When Zr4CuO2 (space group Cmcm) is calculated with PBEsol, the density is 7.39 g/cm³, the energy above competing phases is 27 meV/atom and the states at Fermi level is 0.48 per eV per atom. When LiNi3AlO5 (space group C2/m) is calculated with r2SCAN+U, the density is 5.54 g/cm³ and the energy above competing phases is 25 meV/atom.